DFT results

The etch step (*Ge)2Ge(OH)2 + H2O(g) → (*Ge)Ge(OH)3 + *GeH (H2O breaking the Ge-Ge back bond; once the site has reacted with 1 H2O) on Ge(111), with one H on each top Ge atom (1.25 nm² cell) was studied in transition-state theory on HSE06-D3(BJ)//r²SCAN+rVV10 (remark: r2SCAN+rVV10 missed its lab check on barriers), where its log10 of the forward rate per vacant site (s⁻¹) from the gas at a reactant partial pressure of 1 Torr and 25 °C equals -17.6, its log10 of the forward rate per vacant site (s⁻¹) from the gas at a reactant partial pressure of 1 Torr and 250 °C equals -9.2, its log10 of the forward rate per vacant site (s⁻¹) from the gas at a reactant partial pressure of 1 Torr and 600 °C equals -4.6, its log10 k (k in s⁻¹, reaction from the adsorbed state, 25 °C) equals -13.8, its log10 k (k in s⁻¹, reaction from the adsorbed state, 250 °C) equals -2.6 and its log10 k (k in s⁻¹, reaction from the adsorbed state, 600 °C) equals 3.4.
Within HSE06 ΔSCF on r²SCAN+rVV10 geometries, a surface Zr atom (bonded to 5 O, and to Cl of the adsorbate; 0.8 Å below the adsorbate-free surface's top heavy atom) beside the adsorbed product of the step TiCl3* → TiCl2* + Cl* (earlier: TiCl4 dissociates at its bond to Cl) on bare m-ZrO₂(1̄11) surface (surface coverage 0.75 nm⁻²) (remark: its lab check passed, but had no case like this; its calibration, in a metal, may not carry over; the product may have lower forms; less sure for a transition metal in a compound) is found to have a Zr 3d5/2 BE (vs. E_vac of the adsorbate-free surface, one-point calibration to experiment) of 186.81 eV.